First-principles data

According to HSE06, the (100) Cu4PdPt4 surface [I4/mmm] (8.0 Å film) has a calculated band gap of 0.0 eV.
According to r2SCAN, the (111) L12 zirconium trialuminide surface (9.4 Å film) has a vacuum work function of 4.4 eV. As measured, ZrAl3 (phase not stated) has a work function of 3.31 eV (1400 K, approximate).
According to r2SCAN, a neutral Ag vacancy in FrAg2CuSe2 [C2/m] (24-atom cell) (remark: doubtful: the moment doesn't fit the electron count, so bands are partly filled on this k-mesh) has a calculated widest DOS gap near the Fermi level EF of 2.042 eV and a calculated E_gap (HOMO-LUMO) of 0.000 eV.
At the HSE06 level, the (100) surface of Ta2Ge [Pnma] (10.2 Å film) shows a vacuum work function of 3.6 eV.
According to HSEsol, the (11-20) GaPdSc surface [P-6m2] (8.7 Å film) has a calculated band gap of 0.0 eV.
At the HSE12 level, a free-standing 2D crystal of PtSSe [C2/m] (3 layers) shows a calculated smallest direct gap of 1.807 eV.
At the PBEsol level, a Ni_Al center in Al2CMo3 [P4132] (1 in 8) shows a substitution energy of -0.8 eV.
According to LC-ωPBE, Ba3NiO4 [R-3c] has a calculated widest DOS gap near the Fermi level EF of 8.825 eV, a calculated E_gap (HOMO-LUMO) of 8.825 eV and a highest spin magnetic moment among all atomic sites of 1.470 μB.
At the r²SCAN+SOC level, the (100) Ge2LaRh4 surface [P42/mnm] (11.6 Å film) shows a vacuum work function of 4.5 eV.
At the PBEsol level, a P_S center (next to 1 Cr and 2 In) in a sheet of CrInS3 (1 in 12) (remark: doubtful) shows a vacuum work function of 5.8 eV.
According to HSE06, the (100) Ag3CuIn surface [Pnma] (10.5 Å film) has a D(E) averaged from about 0.2 eV below to about 0.2 eV above EF of 0.262 states/eV per atom.
At the PBEsol level, the (11-20) AgIn3 surface [P-6m2] (4.8 Å film) shows a surface energy per unit area of 0.6 J/m².